Simulation summary

Task: estimate the DFT-r2SCAN result for FeCoP [F-43m].
Answer: density 6.39 g/cm3, decomposition energy (negative if stable) 143 meV/atom, energy of cohesion 4.55 eV per atom and total DOS at the Fermi energy 0.25 per eV per atom

Task: estimate the DFT-r2SCAN result for cubic ordered Cs0.875Na0.125Si [Pa-3, No. 205].
Answer: heat of formation -0.2 eV per atom

Q: What does r2SCAN+U give for orthorhombic CrFO3V [Amm2, No. 38]?
A: The calculated band gap is 0.8 eV.

Q: What does r2SCAN+rVV10 give for hexagonal ILa [P63/mmc, No. 194]?
A: The heat of formation is -1.3 eV per atom.

Task: estimate the r2SCAN+rVV10 result for monoclinic AlMg2NaS4 [Cm, No. 8].
Answer: mean atomic volume 17 A^3/atom

Task: estimate the r2SCAN+rVV10 result for tetragonal CoMoO6V [P42nm, No. 102].
Answer: net magnetization 0.2 μB per atom

Q: What does r2SCAN+rVV10 give for monoclinic As3Cl6Te3Y7 [Cm, No. 8]?
A: The heat of formation is -2.1 eV per atom.

Q: What does DFT-r2SCAN give for cubic BF4In [F-43m, No. 216]?
A: The density is 3.38 g/cm3, the decomposition energy (negative if stable) is 30 meV/atom and the energy of cohesion is 4.71 eV per atom.

Task: estimate the r2SCAN+rVV10 result for LiTlSnF6 [P312].
Answer: heat of formation -2.7 eV per atom

Task: estimate the PBEsol, from the elastic constants result for Tl3TaSe4 [I-43m].
Answer: polycrystalline longitudinal sound velocity 2.08 km s⁻¹, polycrystalline transverse sound velocity 0.93 km s⁻¹ and elastic Debye temperature 92 K

Q: What does DFT-PBE give for orthorhombic CuKSe3Th [Cmcm, No. 63]?
A: The mean atomic volume is 29 A^3/atom.

Q: What does DFT-HSE06 give for tetragonal Cl6K2Ta [I4/mmm, No. 139]?
A: The calculated E_g (direct) is 1.37 eV.